B5AlP5As (space group P3m1), +3% uniaxial deformation along [11-20], cell otherwise fixed / GFN1-xTB (tight binding) / calculated direct gap E_g,dir 0.535 eV
ordered LiNbSe1.5S0.5 (space group P3m1) / WC / calculated direct gap E_g,dir 1.206 eV
Ag3SO3F3 (space group R3) / GW (G₀W₀@r²SCAN) / calculated direct gap E_g,dir 2.286 eV
oxide argyrodite Li6PO5Br / r²SCAN / calculated direct gap E_g,dir 6.274 eV
Pb3In4O9 (space group R32), keeping the Ba3In4O9 lattice / HSE / calculated direct gap E_g,dir 3.135 eV
MgSn3O4 (space group P4mm), at 2 GPa / HSE / calculated direct gap E_g,dir 2.404 eV
Cd6S5Te (space group R3), 4.5 GPa / HSE / calculated direct gap E_g,dir 2.084 eV
ordered Cd0.75Zn0.25Se0.75Te0.25 (space group Pm) / HSE / calculated direct gap E_g,dir 1.607 eV
ordered ZnSe0.2Te0.8 (space group I-4), keeping the Zn5STe4 lattice / evGW0@r²SCAN / calculated direct gap E_g,dir 2.638 eV / median of the optical transition energies 5.844 eV
Ca2LaNbO6 (space group C2/m) / HSE / calculated direct gap E_g,dir 4.776 eV / direction-averaged hole mass m_h (harmonic mean) 2.232 mₑ
Ba2AuN (space group R-3m) / B1WC / calculated direct gap E_g,dir 1.231 eV
C4F6 (space group R-3m), +3% biaxial strain parallel to (0001), zero out-of-plane strain / PBEsol+D3(BJ) / calculated direct gap E_g,dir 5.661 eV